Simulation summary

We ran r2SCAN+rVV10 on the etch step (*O)2Si(OH)2 + HF(g) → (*O)2SiF(OH) + H2O(g) (HF replacing OH) on α-quartz SiO2(0001) with 9.7 geminal silanols per nm² (1.44 nm² cell) (remark: this method missed its lab check on barriers) and found that its activation energy from the adsorbed state is 1.04 eV, its ΔETS (relative to the separated reactants) is 0.46 eV and its ETS − E_products(ads) is 1.04 eV.